| formula | symmetry | system | theory | remark | result |
|---|---|---|---|---|---|
| Zr4TiN5 | R-3m | - | RPBE | - | near-Fermi-level density of states (DOS, window half-width ≈ 0.2 eV) 0.344 states/eV per atom |
| AuBSi | P63/mmc | - | DFT (PBE) | - | near-Fermi-level density of states (DOS, window half-width ≈ 0.2 eV) 0.152 states/eV per atom |
| TbAg2Ga | Fm-3m | - | DFT (PBEsol) | - | near-Fermi-level density of states (DOS, window half-width ≈ 0.2 eV) 1.983 states/eV per atom; Fermi velocity averaged over the Fermi surface 1.334 10⁵ m/s; spin polarization near the Fermi level -82.45 %; maximum local spin moment 5.758 μ_B |
| Nb2W3 | C2/m | - | PBE+SOC | - | near-Fermi-level density of states (DOS, window half-width ≈ 0.2 eV) 0.495 states/eV per atom |
| W2Ta3 | Fmmm | -2% uniaxial strain along [100] | r2SCAN+D3(BJ) | - | near-Fermi-level density of states (DOS, window half-width ≈ 0.2 eV) 0.828 states/eV per atom |
| RuNiGe | P63/mmc | - | DFT (PBEsol) | - | near-Fermi-level density of states (DOS, window half-width ≈ 0.2 eV) 0.828 states/eV per atom |
| Pb2BiTaO6 | P4/mmm | - | r2SCAN meta-GGA | - | near-Fermi-level density of states (DOS, window half-width ≈ 0.2 eV) 0.160 states/eV per atom |
| Ti2HfCN2 | Imm2 | - | MS2 | - | near-Fermi-level density of states (DOS, window half-width ≈ 0.2 eV) 0.342 states/eV per atom |
| Lu2RhCoC2 | Pmmm | -0.75% biaxial strain in the (100) plane | DFT (PBEsol) | - | near-Fermi-level density of states (DOS, window half-width ≈ 0.2 eV) 0.514 states/eV per atom; elastic strain energy 2.055 meV per atom; average in-plane stress (tensile positive) -3.120 GPa |
| HfTaMoSi6 | P2 | +3.6% biaxial strain in the (100) plane | DFT (PBE) | - | near-Fermi-level density of states (DOS, window half-width ≈ 0.2 eV) 0.327 states/eV per atom |
| PdAu | R-3m | - | DFT-LDA | doubtful | near-Fermi-level density of states (DOS, window half-width ≈ 0.2 eV) 0.644 states/eV per atom |
| Ta2CGe | R-3m | - | r2SCAN meta-GGA | - | near-Fermi-level density of states (DOS, window half-width ≈ 0.2 eV) 0.557 states/eV per atom; Fermi velocity averaged over the Fermi surface 5.828 10⁵ m/s |
| Ca3Y3Sn2 | Pmmm | - | DFT (PBE) | - | near-Fermi-level density of states (DOS, window half-width ≈ 0.2 eV) 1.005 states/eV per atom |
| CoPbH3 | Cmcm | at 3 GPa | vdW-DF | - | near-Fermi-level density of states (DOS, window half-width ≈ 0.2 eV) 0.425 states/eV per atom |
| CoAgZn2 | P4/mmm | +1% biaxial strain in the (001) plane, other dimensions held | r2SCAN meta-GGA | doubtful | near-Fermi-level density of states (DOS, window half-width ≈ 0.2 eV) 0.453 states/eV per atom |
| SnSi4C3Ge2 | P3m1 | at 5 GPa | GFN1-xTB (tight binding) | - | near-Fermi-level density of states (DOS, window half-width ≈ 0.2 eV) 0.107 states/eV per atom |